DFT results

1. beta-silicon nitride, Sb on the N site, N site in a shell of 3 Si, mean radius 1.74 Å, charge states +4 and +3 with net moments of 0 μB and 1 μB respectively: HISS (remark: it has rearranged away from the named sites; an unsure charge correction; such values missed their lab check) free-to-bound emission linewidth at 0 K (electron capture in charge state +4) 0.53 eV
2. monoclinic HfO2 (space group P21/c), interstitial O, net spin 0 μB at charge +2 and 1 μB at charge +1: DD-r2SCAN (remark: a lower electronic state was found; such values missed their lab check) free-to-bound emission linewidth at 0 K (electron capture in charge state +2) 0.81 eV